Calculated properties

According to r²SCAN+rVV10, La6BiP2Se3 (C2/m) has an average QTAIM charge of La of 1.60 e, an average QTAIM charge of Bi of -1.55 e, an average QTAIM charge of P of -1.88 e and an average QTAIM charge of Se of -1.44 e. According to r2SCAN, B2Se4Sr (Cc, monoclinic) has an average QTAIM charge of Sr of 1.58 e, an average QTAIM charge of B of 0.92 e and an average QTAIM charge of Se of -0.86 e.